vdW-DF2 gives tricarbonyl(1,3-cyclohexadiene)ruthenium adsorbed on bare Ru(0001) (non-dissociative adsorption, θ = 0.99 nm⁻²) (remark: at best metastable, as a reacted form is lower in r2SCAN+rVV10) a minimum C-Ru distance between adsorbate C and surface Ru of 2.06 angstrom.